DFT results

amorphous SiO2 with 4.1 OH per nm², band of the Si-O stretch of OH bonded to Si (the lower in wavenumber of 2 such; 2 modes per cell) at the reacting site after the step O-H* + SiMe3(OEt) → O-SiMe2(OEt)* + CH4, 1.5 nm² cell / r2SCAN+rVV10 (remark: such values missed their lab check in r2SCAN+rVV10; one small patch, and a learned potential made the glass; the product may have lower forms) / harmonic wavenumber of the band's lowest mode: 932 cm-1 / harmonic wavenumber of the band's highest mode: 963 cm-1 / harmonic wavenumber (as seen by a field normal to the surface): 962 cm-1 / harmonic wavenumber (as seen by a field parallel to the surface): 955 cm-1